First-principles data

r²SCAN+SOC gives yttrium-site tantalum in Mg7Y3Ru (P6_3/mmc) (substitution level 1/12) a density of states within about 0.4 eV of the Fermi level of 0.608 states/eV per atom.
PBEsol predicts that ZrTa3C4 (C2/m) has a density of states within about 0.4 eV of the Fermi level of 0.296 states/eV per atom.
r²SCAN+SOC predicts that SrZnGa3 (Fmm2) has a density of states within about 0.4 eV of the Fermi level of 0.303 states/eV per atom.
r²SCAN+D4+SOC gives a neutral silver vacancy (site 2 of 5) in ordered Ag3In0.25Al0.75 (P4/mmm) (supercell size: 32 atoms) (remark: doubtful) a density of states within about 0.4 eV of the Fermi level of 0.318 states/eV per atom.
WC predicts that a neutral silicon vacancy (site 3 of 4) in Si4C (C2/m) (supercell size: 30 atoms) has a density of states within about 0.4 eV of the Fermi level of 0.203 states/eV per atom.
v2-sregTM gives carbon-site nitrogen (site 4 of 5) in ordered Ta0.75Nb0.25C (R-3m) (N doping level: 12.5%) a density of states within about 0.4 eV of the Fermi level of 0.336 states/eV per atom.
r²SCAN gives oxygen-site phosphorus in Cu6MoO8 (Pm-3) (substitution level 1/16) (remark: doubtful: the cells may be in different spin or electronic states, so their differences needn't come from the stated change) a density of states within about 0.4 eV of the Fermi level of 0.376 states/eV per atom, a spin polarisation near the Fermi level of -14.98 % and a net spin moment of the cell of 2.948 μB.
rev-vdW-DF2 predicts that RuSb (Pnma) has a density of states within about 0.4 eV of the Fermi level of 0.870 states/eV per atom.
HSEsol gives a neutral boron interstitial in NbRh2Cu (P4/mmm) (supercell size: 32 atoms) a density of states within about 0.4 eV of the Fermi level of 0.430 states/eV per atom.
WC predicts that YB2C2 (I4/mcm) has a density of states within about 0.4 eV of the Fermi level of 0.176 states/eV per atom.
r²SCAN+D3(BJ) predicts that selenium-site antimony (site 4 of 7) in Mo3VSe7Te (P3m1) (substitution level 1/21) has a density of states within about 0.4 eV of the Fermi level of 0.216 states/eV per atom, a spin polarisation near the Fermi level of -12.57 %, a net spin moment of the cell of 3.542 μB and a largest spin moment on one atom of 1.213 μB.
rev-vdW-DF2 predicts that Ta2RuCoSi2 (R-3m) has a density of states within about 0.4 eV of the Fermi level of 0.695 states/eV per atom.
r²SCAN gives a neutral magnesium vacancy in Mg3PdGa2Al3 (P31m) (supercell size: 27 atoms) a density of states within about 0.4 eV of the Fermi level of 0.353 states/eV per atom.
LDA gives a neutral indium-on-gold antisite defect (next to 5 Au, 4 In and 1 Sn) in Au6In2Sn (C2/m) (supercell size: 27 atoms) a density of states within about 0.4 eV of the Fermi level of 0.338 states/eV per atom.
r²SCAN+rVV10 gives Heusler TiCu2Al a density of states within about 0.4 eV of the Fermi level of 0.425 states/eV per atom.
r²SCAN predicts that a neutral phosphorus-on-tin antisite defect (3-fold site) in Sn3P4 (R-3m) (supercell size: 28 atoms) has a density of states within about 0.4 eV of the Fermi level of 0.243 states/eV per atom.
r²SCAN gives a neutral tellurium vacancy (next to 2 Sn and 1 Zr) in ZrSnTe4 (Imma) (supercell size: 24 atoms) a density of states within about 0.4 eV of the Fermi level of 0.353 states/eV per atom.
r²SCAN gives antimony-site lead in La3Co3Sb (P6_3/m) (substitution level 1/4) (remark: doubtful: the cells may differ in a second way, such as a distortion that only some of them made, so their differences needn't come from the stated change) a density of states within about 0.4 eV of the Fermi level of 0.849 states/eV per atom, a spin polarisation near the Fermi level of -36.46 %, a net spin moment of the cell of 11.07 μB and a largest spin moment on one atom of 1.688 μB.
r²SCAN gives scandium-site niobium (16-fold site) in Sc3Pt7Si4 (P-1) (substitution level 1/6) a density of states within about 0.4 eV of the Fermi level of 0.458 states/eV per atom.
r²SCAN+rVV10 gives a neutral cobalt vacancy in W3CoB3 (Cmcm) (supercell size: 42 atoms) a density of states within about 0.4 eV of the Fermi level of 0.359 states/eV per atom.
PBEsol gives silicon-site aluminum in TaIrSi (Pnma) (substitution level 1/8) a density of states within about 0.4 eV of the Fermi level of 0.371 states/eV per atom.
LDA predicts that Ag12Ga3Sn (P4/mmm) (remark: doubtful: the k-mesh, or the interpolation on it, may be too coarse) has a density of states within about 0.4 eV of the Fermi level of 0.346 states/eV per atom.
LDA gives RhMnSe4 (P-1) a density of states within about 0.4 eV of the Fermi level of 0.538 states/eV per atom, a spin polarisation near the Fermi level of -3.14 % and a largest spin moment on one atom of 2.967 μB.
r²SCAN+D3(BJ) gives hafnium-site titanium (10-fold site) in Hf3Te2 (I4/mmm) (Ti doping level: 16.7%) a density of states within about 0.4 eV of the Fermi level of 0.573 states/eV per atom.